DFT results

crystal; symmetry; system; theory; remark; hole effective mass (harmonic mean over directions) [mₑ]; experimental value
Cd2HgF6; P-3m1; -1.5% biaxial strain in the (0001) plane; LDA; -; 2.853; -
Ga7P2As5; R3m, #160; -; LDA; -; 0.087; -
zinc-blende ZnS; F-43m; -; LDA; -; 0.347; hole mass 0.59 m_e (zincblende, 300 K)
K3Sb (tripotassium antimonide); P6_3/mmc, #194; at p = 1 GPa; vdW-DF2; doubtful; 1.122; -